DFT results

the barium bismuth oxide Ba5Bi5O13 [C2] was studied in G0W0@r2SCAN, where its calculated G₀W₀ quasiparticle band gap equals 0.95 eV.

Within r2SCAN, the radium zirconium sulfide Ra2ZrS4 [Pnma] is found to have a mass density of 5.00 g/cm3, an energy relative to competing phases of 88 meV/atom and an E_coh of 5.02 eV per atom.

the tantalum niobium carbide Ta2Nb3C4 [C2/m] was studied in PBEsol, where its mass density equals 10.58 g/cm3, its energy relative to competing phases equals 31 meV/atom and its D(E_F) equals 0.30 per eV per atom.

Within r2SCAN+rVV10, a (10-1) slab of indium niobium oxide InNb3O9 [C2/c] (remark: from the mean of two faces 1.0 eV apart) is found to have an E_vac − E_VBM (semilocal DFT) of 8.26 eV and an electron affinity χ from a semilocal functional of 4.17 eV.

Within RPBE, Ta6Nb3Te2S3(001) surface [P21/m] is found to have an E_ads(H) from RPBE of 0.19 eV, an E_ads(Cl) from RPBE of -1.38 eV and a RPBE adsorption energy of H relative to that of Cl of 1.57 eV.

Within r2SCAN, TiSnO4 [Cmmm] is found to have an E_f of -2.57 eV per atom.

Within r2SCAN+rVV10, the lutetium tungsten oxide Lu2WO6 [P2/c] is found to have an E_f of -3.34 eV per atom.

Sr2Zn2As3 [C2/m] was studied in r2SCAN+rVV10, where its E_f equals -0.96 eV per atom.

Within r2SCAN, the scandium manganese silicide Sc2Mn3Si [P63/mmc] (no spin) is found to have an E_f of -0.17 eV per atom.

A neutral oxygen-site vacancy in olivine LiScGeO4 was studied in r2SCAN with the RPA's correction, where its RPA-corrected E_f(V_O) equals 3.90 eV.

Pt [Fm-3m] was studied in r2SCAN+rVV10, where its bulk elastic modulus equals 286 GPa. When it is measured, the bulk modulus is 282.7 GPa (fcc, 300 K).

Within r2SCAN, Zr15SiO32 [P1] is found to have an E_f of -3.65 eV per atom.

Within r2SCAN, a (111) slab of Ta-Co-Be compound Ta4CoBe [P4/mcc] (no spin) is found to have a workfunction of 4.25 eV.

Within the study of doping limits (r2SCAN+rVV10, against HSE06's band edges), Cu2CdGeSe4 [Pmn21] is found to have an n-type doping limit below the conduction band minimum of 0.33 eV and a p-type pinning energy relative to the VBM of 0.07 eV.

Within r2SCAN, the samarium molybdenum oxide Sm6MoO12 [R-3] is found to have a G-modulus of 66 GPa and a Young modulus of 172 GPa.

In2GeTe4 [I-4] (no spin) was studied in HSEsol, where its E_f equals -0.21 eV per atom.

Within r2SCAN, the Au-Sn compound Au8Sn3 [P-1] is found to have an E_f of -0.03 eV per atom.

Within r2SCAN, against HSE06's band edges, a hydrogen interstitial defect in Al2Sn(BO3)2F2 [I41/amd] is found to have a donor transition level below the conduction band minimum of 2.59 eV, an energy separation between the deepest defect level and the nearest band edge of 2.59 eV, an acceptor level above the VBM of 2.74 eV and a formation energy of H_i⁺ at the VBM of -0.66 eV.

the magnesium mercury zinc sulfide Mg2HgZnS4 [I-42m] was studied in r2SCAN, where its average volume per atom equals 22.5 A^3/atom.

Within r2SCAN, CoIn8(PF6)7F6 [P-1] is found to have a mass density of 3.69 g/cm3 and an E_coh of 3.96 eV per atom.

Within HSE06, the strontium scandium oxide Sr3Sc4O9 [R3] is found to have a calculated min. direct gap of 5.11 eV.

the barium yttrium zirconium oxide Ba16YZr7O32 [P4/mmm] was studied in r2SCAN, where its G-modulus equals 57 GPa and its Young modulus equals 147 GPa.

Within rev-vdW-DF2, the lithium terbium sulfide LiTbS2 [R-3m] (remark: 4f moments left out) is found to have a magnetic moment per atom of 0.00 μ_B/atom.

Within HSE06, aluminium monosulfide [P63/mmc] is found to have a calculated min. direct gap of 3.16 eV.